| Formula | Case | Method | Remark | Result |
|---|---|---|---|---|
| rock-salt GaN co-doped with 4.17 at.% Sr and 4.17 at.% Hf (cation basis) | stress-free, one quasi-random Ga44Sr2Hf2N48 cell | r2SCAN+rVV10 | - | volume per cation 19.63 Å^3 |
| a-In–Ga–Zn–O with cation ratio In:Ga:Zn = 3:1:2 | H atom (neighbours In at 2.09 Å (which has 5 O), In at 2.14 Å (5 O), In at 2.28 Å (5 O); nearest O at 2.62 and 2.63 Å) at an O vacancy holding two H (charge 0; as two H on metals; the missing O was bonded to 4 In; nearest metals In at 2.1 Å, In at 2.2 Å, In at 2.5 Å, In at 2.5 Å and Ga at 3.6 Å) | HSE06 on r2SCAN geometries | such values missed their lab check, which had only other elements; a learned potential made the glass | nuclear quadrupole coupling constant C_Q of ²H 0.025 MHz; quadrupolar asymmetry parameter ηQ 0.60 |
| hydroxylated (101) face of α-cristobalite SiO2 with 4.9 OH nm⁻² present as single silanols | band of the Si-O stretch of OH bonded to Si (mixed with the motion of the slab's own bonds; bend of OH bonded to Si; the higher in wavenumber of 2 such; 4 modes per cell) at the reacting site after the step Zn-O-H* + HfCl4 → Zn-O-HfCl3* + HCl (earlier: ZnMe2 binds at O-H and loses Me as CH4, then H2O replaces the grafted group's Me with OH, releasing CH4), 1.6 nm² cell | DFT-PBEsol | not checked against measurements; the product may have lower forms | IR band intensity per simulation cell (electric field along the surface normal) 190 km/mol |
| a-In–Ga–Zn–O with cation ratio In:Ga:Zn = 1:2:1 | O atom (bonded to 1 In, 1 Ga and 1 Zn; 3.78 Å from the defect) at an O vacancy holding one H (charge +1; as H on metal; the missing O was bonded to 1 In and 2 Ga; nearest metals Ga at 1.7 Å, In at 2.7 Å, Ga at 2.9 Å, Ga at 3.0 Å and Zn at 3.1 Å) | HSE06 on r2SCAN geometries | such values missed their lab check; a learned potential made the glass | ¹⁷O QCC (C_Q) -5.23 MHz |
| non-crystalline In-Zn oxide of metal composition In:Zn = 1:3 | In atom (bonded to 5 O at 2.09 to 2.31 Å), defect-free, quenched sample 6 | r2SCAN with semicore states | such values missed their lab check, which had only other elements; a learned potential made the glass | indium-115 quadrupolar coupling C_Q -194 MHz |
| gas-phase ligand-exchange reaction Hf(N(CH3)2)4 + Si2H6 → HfH(N(CH3)2)3 + CH3N(CH3)SiH2SiH3 | - | ωB97X-D3(BJ) | - | length of the newly formed Hf–H bond in the first product 1.90 Å; Hf-H Mayer BO (bond formed, product 1) 0.98; partial atomic charge (Hirshfeld) on Hf in product 1 0.61 e; Si-N distance (new bond, second product) 1.72 Å; MBO of the newly formed Si–N bond in product 2 1.12; q_Hirshfeld(Si) at the reaction site in the second product 0.26 e |
| surface-fluorinated β-Ga2O3(010), 11.6 F nm⁻² | ligand transfer F* + SiCl4 → Cl* + SiFCl3, which hands Cl to a top Ga atom (originally bonded to 3 F and 2 O), 1.37 nm² cell | HSE06-D3(BJ)//r2SCAN+rVV10 | not checked against measurements; the ligand ends on another atom; the surface is metastable, as it has a lower form | reaction energy from the deepest bound state found to the separated products 0.71 eV |
| Co at the Mo(110)/Ru(0001) coincidence interface | one solute atom per 1.05 nm², matched at 15:16 surface cells, rotated by 24.7°, Ru strained by 3% and 0.9% | DFT-PBEsol | the same calculation in r2SCAN missed its lab check; an idealized interface, with no sites tried inside the Ru | Rice-Wang embrittlement energy per solute atom, signed negative for embrittlers and positive for cohesion enhancers, solute ending up on the Mo fracture surface 0.05 eV |